First-principles data

With LAK on r²SCAN geometries, we obtain for an O atom (bonded to 2 In and 1 Ga; 3.90 Å from the defect) at an O vacancy (charge +2; the missing O was bonded to 2 In and 2 Zn; nearest metals In at 2.4 Å, Zn at 2.4 Å, In at 2.4 Å, Zn at 2.5 Å and Zn at 3.2 Å) in a-InGaZnO4 obtained at a quenching rate of 270 K ps⁻¹ (remark: such values missed their lab check; a learned potential made the glass) a ¹⁷O quadrupole coupling C_Q (eQV_zz/h) of 5.16 MHz.